With PBEsol on HSE06 geometries, we obtain for an Y-for-Zr substitution complexed with a Cl-for-O substitution (Y(Zr)–Cl(O)) in m-zirconium(IV) oxide (charge -1, spin 1/2, on the O site with 3 Zr at a mean 2.09 Å, about C1 symmetry, nucleus: Zr with 7 O at 2.00 to 2.34 Å, 3.29 Å from the atom with the most spin) (remark: hardly checked against measurements for such a metal; much of the isotropic part may be the PAW potential's error; the isotropic part is numerically unsure by about 3 MHz; the orbital term is left out, and may be large; the isotropic part lacks core polarization) an isotropic ⁹¹Zr hyperfine coupling a of 3.63 MHz.

Calculations on N on O's site next to W on Hf's site in HfZrO4 in Pc (polar orthorhombic phase, Hf and Zr in alternate (001) planes, charge -1, spin 1, on the O site with 2 Hf and 2 Zr at a mean 2.19 Å, about C1 symmetry, nucleus: Zr with 7 O at 2.04 to 2.25 Å, 3.44 Å from the atom with the most spin) with PBEsol on HSE06 geometries (remark: hardly checked against measurements for such a metal; the isotropic part is numerically unsure by about 3 MHz; the isotropic part lacks core polarization) yield an isotropic ⁹¹Zr hyperfine coupling a of -6.99 MHz.

With r2SCAN on HSE06 geometries, we obtain for a vacancy of O next to a vacancy of Si in ZrSiO4 in I41/amd (charge -1, spin 1/2, about C1 symmetry, nucleus: Zr with 8 O at 2.00 to 2.40 Å, 2.15 Å from the atom with the most spin) (remark: this charge is never the stable one; the isotropic part is numerically unsure by about 3 MHz; the isotropic part lacks core polarization; in a test radical the isotropic part was over 25% off the all-electron value) an isotropic ⁹¹Zr hyperfine coupling a of -3.36 MHz.